{"formula": "tetragonal iron monotelluride", "sg": "P4/nmm", "xc": "rev-vdW-DF2", "average DOS within approximately ±0.4 eV of the Fermi level [states/eV per atom]": 0.779, "spin polarization near E_F [%]": 1.69, "maximum site-projected spin moment [Bohr magnetons]": 1.957, "measured": "ordered moment = 2 μB (for Fe, approximate, slightly off-stoichiometric)"}
{"formula": "AuCu3-type lanthanum tristannide", "xc": "GGA-PBEsol", "average DOS within approximately ±0.4 eV of the Fermi level [states/eV per atom]": 0.563}
{"formula": "rock-salt VC", "sg": "Fm-3m", "case": "Ti substituting for V, 12.5% Ti", "xc": "GGA-PBE", "average DOS within approximately ±0.4 eV of the Fermi level [states/eV per atom]": 0.486}
{"formula": "HfTaC2", "sg": "R-3m", "case": "neutral C vacancy (next to 6 Hf), 32-atom cell", "xc": "SCAN", "average DOS within approximately ±0.4 eV of the Fermi level [states/eV per atom]": 0.259}
{"formula": "NaTh3", "sg": "Pm-3m", "xc": "r²SCAN", "remark": "doubtful", "average DOS within approximately ±0.4 eV of the Fermi level [states/eV per atom]": 1.331}
{"formula": "Th2Cu", "sg": "I4/mcm", "xc": "r²SCAN", "average DOS within approximately ±0.4 eV of the Fermi level [states/eV per atom]": 1.076}
{"formula": "Li4Na2HgPb", "sg": "P4/mmm", "case": "neutral Hg vacancy, 32-atom cell", "xc": "GGA-PBEsol", "average DOS within approximately ±0.4 eV of the Fermi level [states/eV per atom]": 0.395}
{"formula": "HfZrTiN3", "sg": "P3m1", "case": "neutral nitrogen vacancy (next to 3 Hf and 3 Ti), 24 atoms per supercell", "xc": "r²SCAN", "average DOS within approximately ±0.4 eV of the Fermi level [states/eV per atom]": 0.372}
{"formula": "half-Heusler MgCuSn", "case": "neutral tin vacancy, 24 atoms per supercell", "xc": "r²SCAN", "average DOS within approximately ±0.4 eV of the Fermi level [states/eV per atom]": 0.345}
{"formula": "hcp copper", "sg": "P63/mmc", "xc": "GGA-PBEsol", "average DOS within approximately ±0.4 eV of the Fermi level [states/eV per atom]": 0.314}
{"formula": "HfPtSe4", "sg": "P-3m1", "case": "tin substituting for platinum, sublattice concentration 1/4", "xc": "r2SCAN+rVV10", "remark": "doubtful: the average over energy may be far from the value at the Fermi level itself, and can even change the other way", "average DOS within approximately ±0.4 eV of the Fermi level [states/eV per atom]": 0.048}
{"formula": "cesium superoxide", "sg": "I4/mmm", "case": "neutral oxygen vacancy, biaxial ε_∥ = -2% on (001), 24 atoms/cell", "xc": "GGA-PBEsol", "average DOS within approximately ±0.4 eV of the Fermi level [states/eV per atom]": 1.678}
{"formula": "TiTa2NbCo8", "sg": "P3m1", "case": "aluminum substituting for cobalt (site 1 of 4), dopant: Al, 12.5%", "xc": "GGA-PBE", "average DOS within approximately ±0.4 eV of the Fermi level [states/eV per atom]": 1.297, "spin polarization near E_F [%]": -3.94, "net spin magnetic moment per cell [Bohr magnetons]": 0.824, "maximum site-projected spin moment [Bohr magnetons]": 0.382}
{"formula": "indium bismuthide", "sg": "F-43m", "xc": "LDA", "average DOS within approximately ±0.4 eV of the Fermi level [states/eV per atom]": 0.092}
{"formula": "TaW2N3", "sg": "P-6m2", "xc": "GGA-PBE", "average DOS within approximately ±0.4 eV of the Fermi level [states/eV per atom]": 0.456}
{"formula": "Co3NiSi2", "sg": "Pm", "xc": "LDA", "average DOS within approximately ±0.4 eV of the Fermi level [states/eV per atom]": 0.886, "spin polarization near E_F [%]": -16.72, "maximum site-projected spin moment [Bohr magnetons]": 0.520}